Calculated properties

At the HISS+SOC level, Re2WNi12 [No. 87] (remark: doubtful: it includes the strain energy of another functional's geometry) shows an energy of mixing from ReNi4 and WNi4 in the I4/m structure of -1.422 meV/atom.